Computed values

Crystal & Space group & System & Method & Remark & Maximum zone-center phonon frequency (no LO-TO splitting) [cm-1] \\
\hline
BaCaZn2Al2 & P-3m1 & - & HSEsol & without LO-TO splitting & 273 \\
tetragonal ScZrRuCo & P4mm, no. 99 & -1.2% (100) biaxial strain & GGA-PBEsol & without LO-TO splitting & 317 \\
trigonal Ga$_{4}$N$_{3}$P & P3m1, no. 156 & - & HSE & without LO-TO splitting & 682 \\
tetragonal Cr$_{4}$Zn & I4/m, no. 87 & - & r²SCAN & without LO-TO splitting & 316 \\
tetragonal TaS$_{4}$ & P4/mcc, no. 124 & - & PET-OMAD-S (machine-learned potential) & without LO-TO splitting & 384 \\
monoclinic Au$_{2}$AgNiIn$_{2}$ & C2, no. 5 & - & GGA-PBEsol & without LO-TO splitting & 233 \\
monoclinic CaCoS$_{2}$O$_{8}$ & C2/m, no. 12 & - & GGA-PBEsol & without LO-TO splitting & 1195 \\
Y3NiCu2Al3 & P-62m & - & GGA-PBEsol & without LO-TO splitting & 293 \\
TaNbPd2 & P4mm & - & r²SCAN & without LO-TO splitting & 218 \\
TiW & Cmmm & - & r²SCAN & without LO-TO splitting & 240 \\
monoclinic TiPt$_{2}$Se$_{5}$Te & Cm, no. 8 & pressurized to 1.5 GPa & rVV10 & without LO-TO splitting & 292 \\
tetragonal BaAuGa$_{2}$Al & I$\bar{4}$m2, no. 119 & - & r²SCAN & without LO-TO splitting & 241 \\
trigonal TiP$_{2}$O$_{6}$F$_{2}$ & P$\bar{3}$m1, no. 164 & -1.5% (0001) biaxial strain & rVV10 & without LO-TO splitting & 1137 \\
rhombohedral Nb$_{2}$V$_{3}$Al & R$\bar{3}$m, no. 166 & -2.4% (11$\bar{2}$0) biaxial strain & HSE & without LO-TO splitting & 486 \\
monoclinic Hg2CdTeSSe & P21 & - & r²SCAN & without LO-TO splitting & 262 \\
orthorhombic Na$_{2}$CuAs & Cmcm, no. 63 & under uniaxial strain of -2% in the [001] direction & SevenNet-l3i5 (machine-learned potential) & without LO-TO splitting & 265 \\